Simulation summary

AlBN2 in P-4m2, tetragonal, under biaxial strain of -1% in the (110) plane
functional: DFT-PBE
hole effective mass (harmonic mean over directions): 0.716 m_0

B1 CaS, under biaxial strain of -0.8% in the (111) plane
functional: DFT-PBEsol
lowest zone-center optical phonon frequency (negative if imaginary): 235.1 cm^-1
directionally averaged lattice thermal conductivity κ_L at 300 K: 29.84 W/m·K
lattice thermal conductivity perpendicular to the c axis at 300 K: 29.83 W/m·K
phonon thermal conductivity along the c-axis at 300 K: 29.87 W/m·K
mean phonon thermal conductivity κ_ph at 300 K, excluding phonon-isotope scattering: 32.13 W/m·K

cubic Li2S, at 3 gigapascals
functional: GW (G0W0 from PBE)
computed energy band gap: 4.9 eV

W3Ni in Pm-3m, cubic
functional: DFT-PBEsol
remark: without LO-TO splitting
highest phonon wavenumber at q = 0 (without LO–TO splitting): 227 cm^-1

PtAgCu2 in I-4m2, tetragonal
functional: DFT (r2SCAN)
lowest zone-center optical phonon frequency (negative if imaginary): 128.4 cm^-1

TiSiC2 in R3m, rhombohedral, under biaxial strain of -1% in the (0001) plane
functional: DFT-PBEsol
remark: without LO-TO splitting
highest phonon wavenumber at q = 0 (without LO–TO splitting): 760 cm^-1

rock-salt NaCl in Fm-3m, +1.5% biaxial strain in the (001) plane, other dimensions held
functional: SevenNet-0+D3(BJ) (machine-learned potential)
lowest zone-center optical phonon frequency (negative if imaginary): 153.2 cm^-1

B2 RuAl in Pm-3m, cubic
functional: PW91
E_f: -0.7 eV/atom
observed: formation enthalpy = -120 kJ/mol